Simulation summary

YSc3In2P2N4 [C2/m] by DFT (PBEsol) => average distance from N to its 6 nearest neighbors 2.399 angstrom, average distance from P to its 6 nearest neighbors 2.613 angstrom